HISS run on Ge₂STe₃ (Cm) finished: calculated electronic band gap = 0.88 eV
HISS+SOC run on PtAu₃ (C2/m), under biaxial strain of -2.4% in the (001) plane finished: calculated electronic band gap = 0.00 eV
HSE06 run on ScPtAg (I4mm) finished: calculated electronic band gap = 0.00 eV
HSE06 run on Al₃NiPt₄ (I4/mmm) finished: calculated electronic band gap = 0.00 eV
HSE06 run on MgNiO₂ (P4/mmm) finished: calculated electronic band gap = 3.11 eV
vdW-DF-cx run on Ti2MnIr2CuGa2 (P-4m2) finished: calculated electronic band gap = 0.00 eV
optB86b-vdW run on Cs2PdH2 (I4/mmm) finished: calculated electronic band gap = 1.36 eV
GW (G₀W₀@r²SCAN) run on InGaSe2I2 (P1) finished: calculated electronic band gap = 2.71 eV
r²SCAN-L run on CaGa₃Al (I4mm), under 8 GPa pressure finished: calculated electronic band gap = 0.00 eV
PBEsol run on Ta2Ga (I4/mmm) finished: calculated electronic band gap = 0.00 eV
HSE06@PBE run on K₂HgSnTe₄ (I4̄2m), at the lattice parameters of Rb₂HgSnTe₄ finished: calculated electronic band gap = 1.12 eV
MS-B86bl run on Ti₂Ru₃Al (P4/mmm), under biaxial strain of +3.6% in the (001) plane finished: calculated electronic band gap = 0.00 eV